Simulation summary

| crystal | space group | case | method | remark | result |
|---|---|---|---|---|---|
| BaIrRhO6 | P312 | - | PBEsol | - | density of states within about 0.4 eV of the Fermi energy 0.640 states/eV per atom |
| monoclinic indium gallium nitride In<sub>3</sub>Ga<sub>2</sub>N<sub>5</sub> | Cm | sulfur incorporated on the nitrogen sublattice (site 2 of 5), 1 in 15 | r2SCAN | doubtful | substitution energy E<sub>sub</sub> 0.49 eV |
| orthorhombic AgCu<sub>2</sub>PS<sub>4</sub> | Pmn2<sub>1</sub> | manganese incorporated on the phosphorus sublattice, 1 in 4 | PBEsol | - | theoretical highest occupied to lowest unoccupied eigenvalue gap 0.339 eV |
| CaPtGa2 | Cmcm | (001) surface, 3.5 Å film | r2SCAN | - | theoretical energy band gap 0.00 eV |
| hexagonal palladium tin silicide Pd<sub>6</sub>Sn<sub>2</sub>Si | P-62m | - | r2SCAN | - | density of states within about 0.2 eV of the Fermi energy 0.228 states/eV per atom |
| trigonal scandium manganese aluminum silicide Sc<sub>3</sub>MnAl<sub>3</sub>Si<sub>2</sub> | P31m | antimony incorporated on the silicon sublattice, 1 in 6 | optB88-vdW | not the ground state; doubtful: it includes the strain energy of another functional's geometry | substitution energy E<sub>sub</sub> 0.55 eV |
| tetragonal Zr-Ti-Zn compound Zr<sub>4</sub>TiZn<sub>5</sub> | P4/mmm | (110) surface plane, 9.2 Å film | r2SCAN | - | E<sub>surf</sub> 1.86 J/m2 |
| tetragonal Ba-Y-Ag compound BaY<sub>2</sub>Ag<sub>3</sub> | P4/mmm | (110) surface plane, 5.2 Å film | PBEsol | - | work function 2.80 eV |
| monoclinic Y<sub>6</sub>AsSb<sub>5</sub> | C2/m | neutral vacant antimony site (site 1 of 3), 36-atom cell, from the pure elements | r2SCAN | - | energy of formation 3.41 eV |
| tetragonal SnSi<sub>7</sub>Ge<sub>8</sub> | P-42m | neutral vacant silicon site (site 2 of 4), 32-atom cell, from the pure elements | r2SCAN | - | energy of formation 2.83 eV |
| orthorhombic zirconium rhodium germanide ZrRhGe | Pnma | (010) surface plane, 4.0 Å film | vdW-DF2 | doubtful: the average over energy may be far from the value at the Fermi level itself, and can even change the other way | density of states within about 0.2 eV of the Fermi energy 0.815 states/eV per atom |
| monoclinic Cu<sub>2</sub>HgSiSTe<sub>3</sub> | Cm | arsenic incorporated on the tellurium sublattice (site 1 of 2), 1 in 12 | PBEsol | - | substitution energy E<sub>sub</sub> 0.47 eV |
| monoclinic In<sub>3</sub>Ga<sub>2</sub>As<sub>2</sub>PSb<sub>2</sub> | C2 | - | r2SCAN | - | average nearest-neighbor distance around As (CN = 4) 2.621 Å; average nearest-neighbor distance around P (CN = 4) 2.515 Å |
| monoclinic rubidium thorium lead sulfide Rb<sub>2</sub>ThPbS<sub>4</sub> | P2/m | strontium incorporated on the lead sublattice, 1 in 4 | PBEsol0 | - | theoretical largest energy gap near the Fermi level 3.387 eV; theoretical highest occupied to lowest unoccupied eigenvalue gap 3.387 eV |
| B2 TiZn | Pm-3m | - | HSE06 | - | theoretical highest occupied to lowest unoccupied eigenvalue gap 0.000 eV |
| rutile vanadium dioxide | P4<sub>2</sub>/mnm | (101) surface plane, 11.9 Å film | LDA | - | magnetization M 0.25 Bohr magnetons per atom |
| tetragonal Hf-Nb-Zn compound Hf<sub>2</sub>Nb<sub>2</sub>Zn | I4/mmm | (110) surface plane, 4.7 Å film | vdW-DF2 | - | density of states within about 0.2 eV of the Fermi energy 1.121 states/eV per atom |
| trigonal Hf<sub>4</sub>S<sub>5</sub>Se<sub>3</sub> | P3m1 | neutral vacant selenium site (site 1 of 3), 36-atom cell | r²SCAN+D3(BJ)-ATM | doubtful: the moment doesn't fit the electron count, so bands are partly filled on this k-mesh | net magnetic moment of the simulation cell (spin only) 1.784 μB; largest on-site spin moment 0.270 μB |
| monoclinic La-Co-Ag compound La<sub>2</sub>CoAg | P2<sub>1</sub>/m | - | HSE06 | doubtful: it includes the strain energy of another functional's geometry | ΔH<sub>f</sub> 0.00 eV atom⁻¹ |
| orthorhombic In<sub>2</sub>AlGa<sub>5</sub>Sb<sub>2</sub>As<sub>6</sub> | Fmm2 | - | mBEEF | - | electron effective mass m* 0.03 m₀ |
| monoclinic potassium strontium cadmium oxide K<sub>2</sub>SrCd<sub>2</sub>O<sub>4</sub> | C2/m | barium incorporated on the potassium sublattice, 1 in 6 | LDA | - | theoretical largest energy gap near the Fermi level 1.218 eV; theoretical highest occupied to lowest unoccupied eigenvalue gap 0.000 eV |
| AlB2-type chromium diboride | - | lutetium incorporated on the chromium sublattice, 1 in 8 | MGGAC | - | density of states within about 0.4 eV of the Fermi energy 0.293 states/eV per atom; spin polarisation in the vicinity of the Fermi level 45.13 %; net magnetic moment of the simulation cell (spin only) 14.45 μB; largest on-site spin moment 2.297 μB |
| Ti-Ta-Mo-Cu compound Ti6TaMoCu4 | I4/mmm | - | PET-OMat-S (machine-learned potential) | doubtful: the cell and its end members may not have kept one structure | mixing enthalpy with respect to P4/mmm Ti<sub>3</sub>MoCu<sub>2</sub> and P4/mmm Ti<sub>3</sub>TaCu<sub>2</sub> 24.75 meV per atom |
| Y-Rh-Zn compound YRhZn | - | thin (10-10)-oriented layer, about 12 Å thick (on the ordered crystal's own axes), with Co for the outermost Rh | PBEsol | - | work function 3.11 eV |